Within DFT (r2SCAN), BaRuGe4 in I4/mcm is found to have a shear modulus of 37 GPa and a Young's modulus of 94 GPa.
Within r2SCAN+rVV10, ClKO4Si2 in R-3m is found to have a shear modulus of 13 GPa and a Young's modulus of 35 GPa.
CeNi2 in Fd-3m was studied in DFT-PBE, where its shear modulus equals 41.4 GPa and its Young's modulus equals 111 GPa.
As3Eu4F2Li3 in R3m was studied in DFT (r2SCAN), where its shear modulus equals 35.2 GPa and its Young's modulus equals 85 GPa.
Within DFT (r2SCAN), Co2HLuP in Cmcm is found to have a shear modulus of 93 GPa and a Young's modulus of 238 GPa.
Within DFT (r2SCAN), CHgLu3 in Pm-3m is found to have a shear modulus of 62.4 GPa and a Young's modulus of 153 GPa.
Within DFT (r2SCAN), B2Cr2Si in Pmmn is found to have a shear modulus of 188 GPa and a Young's modulus of 446 GPa.
GeO8Zr3 in I-42m was studied in DFT-PBE, where its shear modulus equals 52 GPa and its Young's modulus equals 144 GPa.